Computed values

α-quartz SiO2(0001) with 9.7 geminal silanols per nm², ordered monolayer of the aminosilane C15H35NOSi (O-H* + R-SiMe2(NMe2) → O-SiMe2R* + HNMe2, R = 11-hydroxyundecyl), 3.25 molecules per nm², 2 per cell / BEEF-vdW on rev-vdW-DF2 geometries (remark: not checked against measurements) / reaction energy per molecule relative to the uncoated surface and gas-phase molecules (negative = favorable) -0.69 eV
(0001) face of bare ruthenium, ordered monolayer of the phosphonic acid C12H11O3P (R-PO(OH)2 → RPO3H* + ½ H2, R = biphenyl-4-yl), coverage 3.97 molecules nm⁻², 2 per surface cell / optB88-vdW on rev-vdW-DF2 geometries (remark: not checked against measurements) / reaction energy per molecule relative to the uncoated surface and gas-phase molecules (negative = favorable) -2.98 eV
(111) face of bare copper, ordered monolayer of the alkyne C8H6 (R-C≡CH → RCC* + ½ H2, R = phenyl), coverage 3.64 molecules nm⁻², 1 per surface cell / r2SCAN+rVV10 on rev-vdW-DF2 geometries (remark: not checked against measurements) / reaction energy per molecule relative to the uncoated surface and gas-phase molecules (negative = favorable) -1.33 eV / bare-substrate work function 4.95 eV
(110) face of bare tungsten, ordered monolayer of the carboxylic acid C12H24O3 (R-COOH → RCOO* + ½ H2, R = 11-hydroxyundecyl), coverage 3.54 molecules nm⁻², 1 per surface cell / r2SCAN+rVV10 on rev-vdW-DF2 geometries (remark: not checked against measurements; a carboxylate has bent over, and binds through its carbon too) / reaction energy per molecule relative to the uncoated surface and gas-phase molecules (negative = favorable) -3.36 eV